Q: What does optB88-vdW//rev-vdW-DF2 give for Al/Rh-terminated RhAl(110) with adsorbed CCCHCC (remark: the same calculation in rev-vdW-DF2 missed its lab check)?
A: The formation energy relative to CH$_4$(g) and H$_2$(g) is 8.27 eV.

Q: What does optB88-vdW//rev-vdW-DF2 give for Ti(cyclo[CCHCHCHCHCH]) adsorbed on Si-terminated C49-TiSi2(021) (axes a < c < b) (remark: the same calculation in rev-vdW-DF2 missed its lab check)?
A: The energy of formation from Ti(s), CH$_4$(g) and H$_2$(g) is 4.51 eV.